Simulation summary

At the r2SCAN+rVV10 level, BaLiSb(10-12) surface (P63/mmc) shows a surface formation energy of 0.68 J m⁻². At the DFT (r2SCAN) level, tetragonal Mo5Si3(310) surface shows a surface formation energy of 2.68 J m⁻². According to r2SCAN+rVV10, Sb3Te2S2(110) surface (C2/m) (remark: perhaps lowered by a distortion) has a surface formation energy of 0.23 J m⁻². At the DFT (r2SCAN) level, Sn4Cu4Ti3(100) surface (P-42m) (remark: may be polar) shows a surface formation energy of 1.35 J m⁻². At the DFT (r2SCAN) level, NiFe3Zr2(21-31) surface (R-3m) shows a surface formation energy of 2.41 J m⁻². At the r2SCAN+rVV10 level, the (211) surface of ScZr5Ru8Bi2 (P4/mmm) shows a surface formation energy of 2.19 J m⁻². At the DFT (r2SCAN) level, the (0001) surface of TlPbSbO6 (P312) shows a surface formation energy of 0.69 J m⁻². At the r2SCAN+rVV10 level, the (100) surface of HfSe (I41md) shows a surface formation energy of 1.68 J m⁻². According to DFT (r2SCAN), Cu3La4Ge2O6(001) surface (C2/m) has a surface formation energy of 0.38 J m⁻². At the r2SCAN+rVV10 level, Ir4Si3As2Te3(011) surface (Pc) (remark: may be polar) shows a surface formation energy of 1.71 J m⁻². According to DFT (r2SCAN), the (01-15) surface of Mg2CuZn3 (R-3m) has a surface formation energy of 1.21 J m⁻². At the DFT (r2SCAN) level, the (001) surface of Mg2ZrO4 (P4122) shows a surface formation energy of 1.33 J m⁻². At the r2SCAN+rVV10 level, the (010) surface of Ge2ON2 (Cmc21) (remark: may be polar) shows a surface formation energy of 1.95 J m⁻². At the r2SCAN+rVV10 level, 8H-SiC(21-30) surface (P63mc) shows a surface formation energy of 3.64 J m⁻². In experiments on SiC (phase not stated), the mean surface energy is 2.8 J/m² (ceramic). According to DFT (r2SCAN), BiBaSbO6(0001) surface (P312) (remark: perhaps lowered by a distortion) has a surface formation energy of 1.62 J m⁻². At the DFT (r2SCAN) level, Zr4C2O(001) surface (C2/m) shows a surface formation energy of 1.76 J m⁻². According to DFT (r2SCAN), the (11-22) surface of ZrOs2 (P63/mmc) has a surface formation energy of 2.84 J m⁻². According to r2SCAN+rVV10, SnAlNaP2(11-20) surface (R3m) has a surface formation energy of 0.83 J m⁻². At the r2SCAN+rVV10 level, Zn4Sb2Te3(101) surface (P2221) (remark: may be polar) shows a surface formation energy of 0.49 J m⁻². According to DFT (r2SCAN), Hf15SrO31(11-2) surface (P1) has a surface formation energy of 1.37 J m⁻². At the r2SCAN+rVV10 level, ZnCdCuTe3(0001) surface (P-3m1) shows a surface formation energy of 0.18 J m⁻². According to r2SCAN+rVV10, Sc12Cs5O8N8(001) surface (P2/m) has a surface formation energy of 0.07 J m⁻². At the DFT (r2SCAN) level, Pd6Ca2B(100) surface (Fm-3m) shows a surface formation energy of 1.48 J m⁻². At the DFT (r2SCAN) level, GaAs3O9(11-2) surface (P21/c) shows a surface formation energy of 0.75 J m⁻².